{"compound": "rutile titanium(IV) oxide", "system": "Ru dopant on a Ti site, charge 0, spin 1, about D2h symmetry, nucleus: Ti with 6 O at 1.91 to 1.99 Å, 3.59 Å from the atom with the most spin, mean of 4 alike", "method": "r²SCAN on HSE06 geometries", "remark": "not checked against measurements", "⁴⁷Ti QCC [MHz]": -17.6}